Computed values

formula	case	functional	maximum eigenvalue of the atom's 3×3 on-site Hessian block (all other atoms frozen) [eV/Å²]	on-site IFC (intermediate axis, other atoms fixed) [eV/Å²]	on-site force constant along the softest direction (all other atoms fixed) [eV/Å²]
4H-carborundum	O(C)–O(C) pair, 4H polytype, charge +2, C1 symmetry, atom: the defect's O with the longer distance to its nearest Si, with 3 Si as neighbours	DFT-r2SCAN	14.5	14.0	9.37